Simulation summary

| Compound | Case | Theory | Remark | Peak cross-section of the O K-edge absorption (1st of 2 peaks) [Mb] | Peak cross-section of the O K-edge absorption (2nd of 2 peaks) [Mb] |
|---|---|---|---|---|---|
| amorphous InGaZnO4 (cooled at 3 K/ps) | O atom (neighbours Ga at 1.83 Å (which has 5 O), Zn at 2.03 Å (4 O), In at 2.14 Å (6 O), In at 2.25 Å (5 O); 3.19 Å from the defect) at an O vacancy (charge 0; the missing O was bonded to 2 In and 1 Ga; nearest metals Ga at 1.6 Å, In at 1.8 Å, In at 2.4 Å, Ga at 3.3 Å and Zn at 3.4 Å), 1 eV broadening, energy scale calibrated to ZnO's measured peak | r2SCAN with a full core hole | not checked against measurements; a learned potential made the glass | 1.22 | 0.70 |